## Sc6Sb5Se (space group C2/m), neutral O interstitial, 36-atom cell
r2SCAN results
largest shift of a host atom: 0.424 Å

## trigonal Cd<sub>2</sub>ZnS<sub>2</sub>Se (space group P3m1), neutral F at an interstitial site (F<sub>i</sub>), 24-atom cell
r2SCAN results
largest shift of a host atom: 0.269 Å

## C3Se2Cl4 (space group P21/m), neutral Se vacancy, 36-atom cell
r2SCAN+D3(BJ) results
largest shift of a host atom: 2.332 Å

## tetragonal LaRuRhAs<sub>2</sub> (space group I-4m2), neutral H at an interstitial site (H<sub>i</sub>), 25-atom cell
r2SCAN results
largest shift of a host atom: 0.269 Å

## tetragonal Nb<sub>2</sub>Te (space group P4/nmm), neutral H at an interstitial site (H<sub>i</sub>), 24-atom cell
r2SCAN+D3(BJ) results
largest shift of a host atom: 0.079 Å

## cubic Li<sub>3</sub>BaNb<sub>4</sub>O<sub>12</sub> (space group Im-3), neutral O self-interstitial (O<sub>i</sub>), 40-atom cell
r2SCAN results
largest shift of a host atom: 0.969 Å

## tetragonal Hf<sub>4</sub>TiCN<sub>4</sub> (space group I4/m), neutral N self-interstitial (N<sub>i</sub>), 30-atom cell
r2SCAN results
largest shift of a host atom: 0.588 Å

## Sn2Pt3S3Se7 (space group P3m1), neutral Pt interstitial, 45-atom cell
r2SCAN+rVV10 results
remark: doubtful: the cells may differ in a second way, such as a distortion that only some of them made, so their differences needn't come from the stated change
largest shift of a host atom: 1.932 Å

## SnGe3C2 (space group P3m1), neutral Ge interstitial, 24-atom cell
r2SCAN results
largest shift of a host atom: 0.882 Å

## NpGe3 (space group P4/mmm), neutral O interstitial, 32-atom cell
PBEsol results
largest shift of a host atom: 0.362 Å

## monoclinic SnGeSe<sub>3</sub> (space group P2<sub>1</sub>/c), neutral Sn self-interstitial (Sn<sub>i</sub>), 40-atom cell
r2SCAN+rVV10 results
largest shift of a host atom: 0.775 Å

## rhombohedral GdTlS<sub>2</sub> (space group R-3m), neutral Tl self-interstitial (Tl<sub>i</sub>), 28-atom cell
PBEsol results
largest shift of a host atom: 0.644 Å

## orthorhombic Mo<sub>4</sub>AgCuAl<sub>10</sub> (space group Pmmm), neutral O at an interstitial site (O<sub>i</sub>), 32-atom cell
r2SCAN results
largest shift of a host atom: 0.340 Å

## orthorhombic Ta<sub>3</sub>Mo (space group Immm), neutral vacancy on the Ta sublattice (V<sub>Ta</sub>) (site 2 of 2), 36-atom cell
r2SCAN results
largest shift of a host atom: 0.127 Å

## orthorhombic InGa<sub>5</sub>P<sub>3</sub>As<sub>3</sub> (space group Pmm2), neutral O at an interstitial site (O<sub>i</sub>), 24-atom cell
r2SCAN results
largest shift of a host atom: 0.409 Å

## trigonal RbAgPtF<sub>6</sub> (space group P312), neutral Ag self-interstitial (Ag<sub>i</sub>), 27-atom cell
PBEsol results
largest shift of a host atom: 0.177 Å

## tetragonal YHfNi (space group P4/nmm), neutral vacancy on the Y sublattice (V<sub>Y</sub>), 24-atom cell
r2SCAN results
largest shift of a host atom: 0.232 Å

## monoclinic Ba<sub>2</sub>SrPd<sub>9</sub> (space group C2/m), neutral Sr self-interstitial (Sr<sub>i</sub>), 36-atom cell
r2SCAN results
largest shift of a host atom: 1.356 Å

## TlPdF3 (space group Pm-3m), neutral F interstitial, 40-atom cell
r2SCAN results
largest shift of a host atom: 0.373 Å

## WCu4 (space group Pm), neutral O interstitial, 30-atom cell
r2SCAN results
largest shift of a host atom: 2.077 Å

## triclinic Sr<sub>2</sub>CaIn<sub>2</sub>As<sub>4</sub> (space group P-1), neutral O at an interstitial site (O<sub>i</sub>), 36-atom cell
r2SCAN results
largest shift of a host atom: 0.363 Å

## trigonal Mg<sub>4</sub>Sn<sub>3</sub>Ge<sub>3</sub>O<sub>16</sub> (space group P3m1), neutral H at an interstitial site (H<sub>i</sub>), 26-atom cell
r2SCAN results
largest shift of a host atom: 0.319 Å

## tetragonal Zr<sub>2</sub>Cu<sub>2</sub>Si<sub>2</sub>AsP (space group P4mm), neutral Cu self-interstitial (Cu<sub>i</sub>), 32-atom cell
r2SCAN results
largest shift of a host atom: 0.188 Å

## tetragonal Zr<sub>2</sub>Pt<sub>3</sub>PdSi<sub>4</sub> (space group P-4m2), neutral Zr self-interstitial (Zr<sub>i</sub>), 40-atom cell
r2SCAN results
largest shift of a host atom: 1.651 Å

## rhombohedral CsRbHCl (space group R3m), neutral Cs self-interstitial (Cs<sub>i</sub>), 28-atom cell
r2SCAN results
largest shift of a host atom: 2.035 Å

## tetragonal BaIrRhB<sub>2</sub> (space group I-4m2), neutral H at an interstitial site (H<sub>i</sub>), 25-atom cell
r2SCAN results
largest shift of a host atom: 0.185 Å

## monoclinic CaPt<sub>3</sub>P (space group C2/m), neutral vacancy on the Pt sublattice (V<sub>Pt</sub>) (12-fold site), 30-atom cell
r2SCAN results
largest shift of a host atom: 0.104 Å

## trigonal PbVAsO<sub>6</sub> (space group P312), neutral vanadium self-interstitial, 27-atom cell
r2SCAN results
largest shift of a host atom: 0.328 Å

## tetragonal Fr<sub>2</sub>TaSCl<sub>5</sub> (space group I4mm), neutral Cl self-interstitial (Cl<sub>i</sub>), 36-atom cell
r2SCAN results
largest shift of a host atom: 0.259 Å

## triclinic Y<sub>6</sub>RuI<sub>10</sub> (space group P-1), neutral Y self-interstitial (Y<sub>i</sub>), 34-atom cell
r2SCAN results
largest shift of a host atom: 3.800 Å

## cubic MoAl<sub>12</sub> (space group Im-3), neutral Al self-interstitial (Al<sub>i</sub>), 52-atom cell
r2SCAN results
largest shift of a host atom: 0.446 Å

## orthorhombic Sr<sub>2</sub>MnGaO<sub>5</sub> (space group Ima2), neutral Ga self-interstitial (Ga<sub>i</sub>), 36-atom cell
r2SCAN results
largest shift of a host atom: 1.886 Å